Simulation summary

formula & system & theory & remark & result \\
\hline
clean InP(001)-2×4 with mixed dimers & reaction As4(g) → As4* (adsorption of a growth species), 2.77 nm² cell & ωB97M-V//r2SCAN+rVV10 & not checked against measurements & E$_{ad}$ (< 0 for a bound adsorbate) -0.85 eV \\
zircon (ZrSiO$_4$) & v$_\text{Si}$ center, charge -4, atom: O with 2 Zr at 1.90 to 2.01 Å, 1.8 Å from the defect & DFT-r2SCAN & - & ground-state Bader charge of O -1.16 e; shift in the QTAIM atomic charge of O from its value in the defect-free crystal 0.32 e \\